Relaxed structures from a DFT study of Al(CH3CH(CH2)CH3)3 adsorbed on Al-terminated θ-CuAl2(001) precovered with 1.1 iPr-amd per nm²

They can include metastable forms and reference structures, such as a clean host or a free molecule. Learned potentials proposed many of the starting structures, and made any amorphous part.

A slab (Al81C28Cu30H61N4), relaxed in rev-vdW-DF2 with the first 60 atoms held:
204
Lattice="13.5152 0 0 0 13.5152 0 0 0 30" pbc="T T F"
Al 2.275 0.068 6
Al 5.474 0.428 6
Al 13.447 2.275 6
Al 3.131 2.635 6
Al 7.681 2.771 6
Al 10.88 3.131 6
Al 5.338 4.978 6
Al 8.537 5.338 6
Al 13.087 5.474 6
Al 2.771 5.834 6
Al 10.744 7.681 6
Al 0.428 8.041 6
Al 4.978 8.177 6
Al 8.177 8.537 6
Al 2.635 10.384 6
Al 5.834 10.744 6
Al 10.384 10.88 6
Al 0.068 11.24 6
Al 8.041 13.087 6
Al 11.24 13.447 6
Cu 0 0 7.218
Cu 9.461 1.352 7.218
Cu 5.406 2.703 7.218
Cu 1.352 4.055 7.218
Cu 10.812 5.406 7.218
Cu 6.758 6.758 7.218
Cu 2.703 8.109 7.218
Cu 12.164 9.461 7.218
Cu 8.109 10.812 7.218
Cu 4.055 12.164 7.218
Al 3.987 0.924 8.435
Al 7.186 1.284 8.435
Al 11.736 1.419 8.435
Al 1.419 1.779 8.435
Al 9.393 3.627 8.435
Al 12.591 3.987 8.435
Al 3.627 4.122 8.435
Al 6.826 4.482 8.435
Al 1.284 6.33 8.435
Al 4.482 6.69 8.435
Al 9.033 6.826 8.435
Al 12.232 7.186 8.435
Al 6.69 9.033 8.435
Al 9.889 9.393 8.435
Al 0.924 9.529 8.435
Al 4.122 9.889 8.435
Al 12.096 11.736 8.435
Al 1.779 12.096 8.435
Al 6.33 12.232 8.435
Al 9.529 12.591 8.435
Cu 0 0 9.653
Cu 9.461 1.352 9.653
Cu 5.406 2.703 9.653
Cu 1.352 4.055 9.653
Cu 10.812 5.406 9.653
Cu 6.758 6.758 9.653
Cu 2.703 8.109 9.653
Cu 12.164 9.461 9.653
Cu 8.109 10.812 9.653
Cu 4.055 12.164 9.653
Al 2.313 0.1 10.764
Al 5.438 0.438 10.847
Al 13.467 2.28 10.833
Al 3.139 2.639 10.826
Al 7.677 2.814 10.755
Al 10.925 3.122 10.797
Al 5.314 4.972 10.772
Al 8.53 5.356 10.834
Al 13.084 5.484 10.809
Al 2.795 5.81 10.801
Al 10.689 7.681 10.766
Al 0.423 8.019 10.798
Al 4.997 8.152 10.813
Al 8.151 8.513 10.848
Al 5.831 10.693 10.756
Al 10.376 10.867 10.833
Al 0.122 11.219 10.786
Al 8.007 13.098 10.774
Al 11.239 13.405 10.802
Al 2.691 10.372 10.886
Cu 9.496 1.321 12.103
Cu 5.374 2.671 12.114
Cu 1.401 4.041 12.145
Cu 10.766 5.399 12.144
Cu 6.763 6.731 12.121
Cu 12.17 9.457 12.112
Cu 0.013 13.513 12.114
Cu 2.759 8.099 12.158
Cu 8.092 10.717 12.174
Cu 4.084 12.192 12.198
Al 9.232 3.6 12.95
Al 7.227 1.295 13.027
Al 1.65 1.651 12.98
Al 1.184 6.372 13.014
Al 4.428 6.415 13.015
Al 9.883 9.166 13.004
Al 4.54 9.757 13.016
Al 1.774 12.057 13.046
Al 6.413 12.322 12.957
Al 11.777 1.478 13.068
Al 12.602 3.964 13.076
Al 6.738 4.458 13.093
Al 12.198 7.181 13.09
Al 0.946 9.564 13.066
Al 12.07 11.747 13.073
Al 9.553 12.546 13.067
Al 3.615 3.844 13.402
Al 8.964 6.641 13.378
Al 4.221 0.948 13.541
Al 7.046 8.743 13.528
H 9.644 4.678 15.03
H 2.143 5.09 14.967
N 3.352 3.483 15.309
N 8.716 6.467 15.312
H 5.964 12.327 15.341
N 7.388 8.39 15.439
N 4.397 1.385 15.493
H 6.235 10.073 15.462
H 4.192 12.224 15.475
H 7.122 0.869 15.832
H 0.708 3.325 15.883
C 2.493 4.561 15.879
C 9.362 5.273 15.922
H 2.845 10.54 15.925
H 2.261 13.118 15.852
H 11.345 6.16 15.959
C 8.044 7.377 16.034
H 8.41 10.88 16.016
C 5.105 12.531 16.002
C 3.837 2.482 16.052
H 4.165 5.921 16.132
H 12.179 10.481 16.058
H 7.464 4.248 16.201
C 6.766 9.485 16.235
H 0.595 12.679 16.206
H 1.157 10.189 16.318
C 5.08 0.472 16.447
H 11.186 1.358 16.364
H 10.545 13.216 16.366
C 1.196 4.072 16.531
H 13.197 8.21 16.509
H 9.441 1.076 16.564
H 0.506 4.925 16.636
C 10.704 5.543 16.608
C 6.506 0.942 16.745
H 8.892 3.341 16.747
C 8.436 4.342 16.713
C 3.24 5.648 16.665
H 2.605 6.548 16.721
H 5.034 8.265 16.725
C 1.573 12.906 16.686
C 10.439 0.695 16.833
H 11.218 4.582 16.776
C 7.809 10.438 16.828
C 2.132 10.451 16.761
H 10.704 10.963 16.868
H 5.221 11.896 16.89
H 10.789 8.578 16.997
H 6.544 1.985 17.093
C 11.704 10.535 17.06
C 5.646 9.051 17.194
H 1.449 0.324 17.26
H 4.508 0.47 17.385
H 2.45 9.606 17.392
H 4.983 9.906 17.387
H 7.319 11.258 17.374
H 6.966 0.301 17.512
H 1.332 3.629 17.528
C 8.005 7.233 17.541
C 12.837 8.298 17.548
H 8.503 9.945 17.521
C 3.746 2.572 17.565
H 10.617 6.048 17.581
C 11.54 9.106 17.62
C 2.033 11.743 17.573
H 8.261 4.661 17.749
H 3.505 5.367 17.694
H 7.098 6.684 17.837
H 3.323 3.519 17.885
H 8.87 6.684 17.91
H 12.693 7.279 17.941
H 3.049 11.984 17.948
H 3.115 1.766 17.971
H 4.737 2.481 18.029
H 7.987 8.201 18.042
H 0.117 8.775 18.142
H 5.997 8.688 18.167
Al 12.715 11.854 18.157
C 10.638 0.624 18.35
H 12.8 0.839 18.293
H 9.593 12.24 18.601
C 12.048 0.131 18.7
H 10.508 1.652 18.747
C 1.071 11.582 18.774
H 8.565 0.151 18.874
C 9.577 13.261 19.019
C 11.015 9.137 19.059
H 10.09 9.728 19.147
H 1.267 10.628 19.292
H 10.811 8.125 19.445
H 1.276 12.381 19.513
H 11.766 9.592 19.734
H 12.198 0.181 19.798
H 9.755 13.184 20.103

A slab (Al80C16Cu30H34N4), relaxed in rev-vdW-DF2 with the first 60 atoms held:
164
Lattice="13.5152 0 0 0 13.5152 0 0 0 30" pbc="T T F"
Al 2.275 0.068 6
Al 5.474 0.428 6
Al 13.447 2.275 6
Al 3.131 2.635 6
Al 7.681 2.771 6
Al 10.88 3.131 6
Al 5.338 4.978 6
Al 8.537 5.338 6
Al 13.087 5.474 6
Al 2.771 5.834 6
Al 10.744 7.681 6
Al 0.428 8.041 6
Al 4.978 8.177 6
Al 8.177 8.537 6
Al 2.635 10.384 6
Al 5.834 10.744 6
Al 10.384 10.88 6
Al 0.068 11.24 6
Al 8.041 13.087 6
Al 11.24 13.447 6
Cu 0 0 7.218
Cu 9.461 1.352 7.218
Cu 5.406 2.703 7.218
Cu 1.352 4.055 7.218
Cu 10.812 5.406 7.218
Cu 6.758 6.758 7.218
Cu 2.703 8.109 7.218
Cu 12.164 9.461 7.218
Cu 8.109 10.812 7.218
Cu 4.055 12.164 7.218
Al 3.987 0.924 8.435
Al 7.186 1.284 8.435
Al 11.736 1.419 8.435
Al 1.419 1.779 8.435
Al 9.393 3.627 8.435
Al 12.591 3.987 8.435
Al 3.627 4.122 8.435
Al 6.826 4.482 8.435
Al 1.284 6.33 8.435
Al 4.482 6.69 8.435
Al 9.033 6.826 8.435
Al 12.232 7.186 8.435
Al 6.69 9.033 8.435
Al 9.889 9.393 8.435
Al 0.924 9.529 8.435
Al 4.122 9.889 8.435
Al 12.096 11.736 8.435
Al 1.779 12.096 8.435
Al 6.33 12.232 8.435
Al 9.529 12.591 8.435
Cu 0 0 9.653
Cu 9.461 1.352 9.653
Cu 5.406 2.703 9.653
Cu 1.352 4.055 9.653
Cu 10.812 5.406 9.653
Cu 6.758 6.758 9.653
Cu 2.703 8.109 9.653
Cu 12.164 9.461 9.653
Cu 8.109 10.812 9.653
Cu 4.055 12.164 9.653
Al 2.287 0.048 10.847
Al 5.511 0.407 10.794
Al 13.425 2.285 10.799
Al 3.127 2.614 10.776
Al 7.697 2.803 10.81
Al 10.892 3.131 10.81
Al 5.297 4.999 10.794
Al 8.534 5.35 10.811
Al 13.079 5.529 10.773
Al 10.741 7.695 10.83
Al 0.416 8.053 10.784
Al 4.962 8.225 10.787
Al 8.195 8.552 10.82
Al 5.826 10.741 10.786
Al 10.384 10.851 10.845
Al 0.129 11.227 10.76
Al 8.038 13.073 10.827
Al 11.251 13.403 10.793
Al 2.743 5.864 10.865
Al 2.656 10.394 10.866
Cu 9.467 1.357 12.13
Cu 5.442 2.724 12.107
Cu 1.331 4.133 12.132
Cu 10.82 5.455 12.131
Cu 6.727 6.816 12.125
Cu 12.143 9.445 12.114
Cu 4.048 12.166 12.127
Cu 0.081 -0.001 12.151
Cu 2.691 8.15 12.159
Cu 8.151 10.77 12.177
Al 4.001 0.968 13.032
Al 1.528 1.841 12.995
Al 12.557 3.933 13.032
Al 0.938 6.486 13.013
Al 4.448 6.635 13.049
Al 9.031 7 12.98
Al 6.38 9.157 13.02
Al 0.91 9.691 13.003
Al 9.688 12.571 13.005
Al 7.163 1.186 13.058
Al 11.763 1.429 13.079
Al 9.345 3.665 13.065
Al 3.637 4.135 13.083
Al 6.862 4.521 13.074
Al 12.196 11.729 13.081
Al 6.322 12.2 13.116
Al 9.989 9.499 13.389
Al 1.867 12.201 13.391
Al 11.921 7.357 13.455
Al 3.846 10.073 13.454
H 11.809 5.465 15.071
H 3.785 8.222 15.103
H 1.363 0.587 15.163
H 9.111 11.173 15.178
N 11.378 7.442 15.339
N 10.232 9.478 15.338
N 3.28 10.186 15.335
N 2.203 12.254 15.326
H 3.642 0.946 15.976
C 11.627 6.107 15.96
H 1.459 8.343 16.041
C 10.761 8.437 16.002
C 3.565 8.871 15.977
C 9.548 10.609 16.026
C 2.692 11.197 15.995
H 11.257 11.93 15.977
C 1.705 13.477 16.012
H 9.497 5.654 16.063
H 0.254 6.351 16.161
H 5.661 9.316 16.233
H 7.816 9.365 16.445
H 13.276 12.591 16.395
C 10.416 5.457 16.638
C 2.367 8.19 16.645
C 2.808 0.79 16.678
H 10.566 4.367 16.657
H 2.558 7.107 16.692
C 10.5 11.596 16.701
C 12.922 6.005 16.77
C 4.851 8.842 16.804
H 2.407 1.78 16.946
C 8.337 10.226 16.887
H 7.632 11.071 16.907
C 0.45 13.3 16.875
H 13.446 0.754 16.953
H 13.102 4.949 17.029
H 5.136 7.796 17
H 9.936 12.485 17.028
C 10.623 8.354 17.505
C 2.507 11.111 17.493
H 3.214 0.335 17.592
H 11.018 11.186 17.58
H 10.262 5.785 17.675
H 12.911 6.582 17.705
H 2.172 8.536 17.669
H 1.49 10.754 17.718
H 9.637 7.953 17.781
H 4.771 9.353 17.775
H 11.388 7.709 17.939
H 8.593 9.984 17.928
H 0.655 12.952 17.896
H 10.715 9.343 17.961
H 3.221 10.428 17.953
H 2.623 12.089 17.963
